Computed values

Task: estimate the hybrid DFT (HSE06) result for an Au_{Cs}^{0} center in Cs2AuMnBr6 (space group I4/mmm, #139) (30 atoms/cell).
Answer: computed maximum gap around the Fermi energy 1.173 eV, computed ε(lowest unoccupied) − ε(highest occupied) 0.650 eV, net spin magnetisation per cell 12 μB and maximum atom-resolved spin moment 4.126 μB